DFT results

1. In2Sc4N3Sb3 [P3m1], on the lattice of In2Al4N3Sb3: r2SCAN+SOC density of states within about 0.4 eV of the Fermi energy 0.349 states/eV per atom
2. PdPt2Te3 [Cmc2_1, no. 36]: r2SCAN+rVV10 density of states within about 0.4 eV of the Fermi energy 0.511 states/eV per atom
3. Nb2W2SSe7 [Pm, no. 6]: r2SCAN+rVV10 density of states within about 0.4 eV of the Fermi energy 0.410 states/eV per atom
4. Ti3ReTe8 [P-6m2, no. 187], at a pressure of 0.5 GPa: WC density of states within about 0.4 eV of the Fermi energy 0.625 states/eV per atom
5. PbSi3C2Ge2 [P3m1, no. 156]: r2SCAN+rVV10 density of states within about 0.4 eV of the Fermi energy 0.235 states/eV per atom
6. Ru2Co3AgAl6 [P-3m1, no. 164]: revPBE density of states within about 0.4 eV of the Fermi energy 0.465 states/eV per atom, spin polarization ratio near the Fermi energy -2.62 %, largest local magnetic moment (spin contribution) 0.518 Bohr magnetons
7. cobalt pentlandite (Co9S8), -3% axial strain in the [001] direction: LAK density of states within about 0.4 eV of the Fermi energy 0.424 states/eV per atom
8. Mo3SnS8 [Pmm2], +2.4% biaxial strain in the (010) plane, other dimensions held: DFT-LDA (remark: doubtful: the average over energy may be far from the value at the Fermi level itself, and can even change the other way) density of states within about 0.4 eV of the Fermi energy 0.234 states/eV per atom
9. Ti4Ir7Co [C2/m]: DFT (PBEsol) density of states within about 0.4 eV of the Fermi energy 1.234 states/eV per atom
10. AuCuSn2 [R-3, no. 148], -1% equibiaxial strain in (0001): PBE+D3(BJ) density of states within about 0.4 eV of the Fermi energy 0.317 states/eV per atom
11. Sn7C3Ge4 [R3m, no. 160]: DFT (PBE) density of states within about 0.4 eV of the Fermi energy 0.143 states/eV per atom
12. Pb2CGe [P3m1, no. 156]: revPBE density of states within about 0.4 eV of the Fermi energy 0.356 states/eV per atom
13. CuZn5O6 [P31m, no. 157]: DFT (PBE) (remark: doubtful) density of states within about 0.4 eV of the Fermi energy 0.330 states/eV per atom, spin polarization ratio near the Fermi energy -74.95 %
14. HfSn3Se8 [P1, no. 1]: DFT (PBE) density of states within about 0.4 eV of the Fermi energy 0.446 states/eV per atom
15. MnFe4B2P [I4/mcm, no. 140]: DFT-LDA density of states within about 0.4 eV of the Fermi energy 1.077 states/eV per atom, spin polarization ratio near the Fermi energy -14.75 %, largest local magnetic moment (spin contribution) 1.651 Bohr magnetons
16. Fe2PBr [P4mm], spins ferromagnetic: PBE+D3(BJ) density of states within about 0.4 eV of the Fermi energy 0.708 states/eV per atom, spin polarization ratio near the Fermi energy -19.30 %, largest local magnetic moment (spin contribution) 2.140 Bohr magnetons